* SrNiGe3 (I4mm), (100) surface, 4.3 Å film: DFT-HSE06 E_vac − EF 3.87 eV
* lanthanum yttrium copper silicide LaYCu2Si2, slab cut parallel to the (11-20) plane, about 8 Å thick (on the ordered crystal's own axes), with Ni for the outermost Cu: DFT-r2SCAN E_vac − EF 3.50 eV
* titanium tantalum niobium carbide TiTa2NbC4 (P4/mmm), (110) surface, 8.8 Å film: DFT-r2SCAN E_vac − EF 3.53 eV
* Ta-V compound Ta6V7 (R-3m), (10-11) surface, 8.5 Å film: r²SCAN+SOC E_vac − EF 4.06 eV
* Y-Ag-In compound Y4AgIn (P4/mmm), (110) surface, 10.0 Å film: DFT-r2SCAN E_vac − EF 3.13 eV
* tantalum tungsten nitride Ta2WN3 (P-6m2), (11-20) surface, 8.7 Å film: DFT-HSE06 E_vac − EF 4.79 eV
* BaNiSn (P213), (001) surface, 10.3 Å film: DFT-r2SCAN E_vac − EF 3.01 eV
* Ba-Ca-Zn compound BaCaZn, slab cut parallel to the (110) plane, about 11 Å thick: DFT-r2SCAN E_vac − EF 2.55 eV
* ZrHfCSi(110) (P4/mmm), 7.5 Å film: MS-B86bl (remark: doubtful) E_vac − EF 4.48 eV
* barium nickel germanide BaNiGe2 (R-3m), (10-10) surface, 11.7 Å film: DFT-r2SCAN E_vac − EF 3.29 eV
* titanium nickel phosphide TiNiP (Pnma), (001) surface, 10.3 Å film: DFT-r2SCAN E_vac − EF 3.73 eV
* MgRh2Zn2 (P4/mbm), (100) surface, 3.4 Å film: DFT (LDA) E_vac − EF 4.58 eV
* cerium silicide CeSi2 (I41/amd), (110) surface, 5.7 Å film: DFT-HSE06 E_vac − EF 3.62 eV
* W-Rh-Co compound WRh2Co (Ama2), (100) surface, 8.5 Å film: BEEF-vdW E_vac − EF 5.36 eV
* titanium tantalum carbide Ti2Ta2C3 (C2/m), (001) surface, 15.5 Å film: r²SCAN+SOC E_vac − EF 3.24 eV
* ThCuPO (P4/nmm), (101) surface, 10.5 Å film: DFT-r2SCAN E_vac − EF 3.97 eV
* Ag-Cu-Ni-Sn compound AgCu3Ni2Sn2 (R-3m), (11-20) surface, 10.7 Å film: DFT-r2SCAN E_vac − EF 4.57 eV
* nickel silicide Ni5Si (Pmmn), (010) surface, 10.9 Å film: MS-PBEl E_vac − EF 4.21 eV
* strontium lanthanum oxide SrLaO4 (Cm), (010) surface, 6.1 Å film: DFT-HSE06 E_vac − EF 4.71 eV
* Fe-Co-Pt compound FeCo2Pt, slab cut parallel to the (100) plane, about 7 Å thick, with Ru for the outermost Fe: HISS E_vac − EF 4.60 eV
* Ca-Ga-Al compound Ca4Ga2Al (R-3m), (0001) surface, 16.7 Å film: DFT-PBEsol E_vac − EF 2.44 eV
* Fe-Co-Pd compound FeCoPd4 (P4/mmm), (101) surface, 10.5 Å film: GAM E_vac − EF 4.37 eV
* TaHfS2Se2 (C2/m), 2D slab, 2 layers: MS0 (remark: doubtful) E_vac − EF 5.09 eV
* TaSiP(100) (P4/nmm), 10.2 Å film: DFT (LDA) E_vac − EF 4.84 eV
* ReWSe2S2, 2D slab: DFT (LDA) (remark: doubtful) E_vac − EF 4.41 eV
* Ca2Rh (I4/mcm), (101) surface, 11.5 Å film: r²SCAN+SOC E_vac − EF 2.92 eV
* Fe-Co-Ni compound Fe2Co3Ni2 (R3m), (11-20) surface, 6.2 Å film: DFT-r2SCAN E_vac − EF 4.17 eV
* Pd-Au-Sn compound Pd8AuSn6 (R-3), (11-20) surface, 7.8 Å film: HSE12s E_vac − EF 4.45 eV
* Sc2Ti2CBi2, slab cut parallel to the (001) plane, about 15 Å thick (on the ordered crystal's own axes): MS-PBEl E_vac − EF 2.95 eV
* Rh-Co-Al compound RhCo4Al5 (P4/mmm), (110) surface, 8.1 Å film: DFT-PBEsol E_vac − EF 4.96 eV
* Au-Ga compound AuGa, slab cut parallel to the (10-10) plane, about 10 Å thick: DFT-HSE06 E_vac − EF 4.16 eV
* Au-Ag compound Au5Ag4 (I4/mmm), (100) surface, 17.3 Å film: HSE12s E_vac − EF 4.59 eV